{"compound": "Ir3Zn5", "space_group": "Cmmm", "method": "r2SCAN", "nearest neighbours (Ir–Zn) [Å]": 2.57}
{"compound": "Hf2Pd3Au4", "space_group": "C2/m", "method": "r2SCAN", "nearest neighbours (Hf–Pd) [Å]": 2.75, "nearest neighbours (Au–Au) [Å]": 2.83, "nearest neighbours (Pd–Au) [Å]": 2.84}
{"compound": "UNpO5", "space_group": "C2/c", "method": "r2SCAN+U", "nearest neighbours (U–O) [Å]": 1.91, "nearest neighbours (Np–O) [Å]": 2.01}
{"compound": "Mn6Ga29", "space_group": "P-1", "method": "r2SCAN", "nearest neighbours (Ga–Ga) [Å]": 2.38, "nearest neighbours (Mn–Ga) [Å]": 2.38}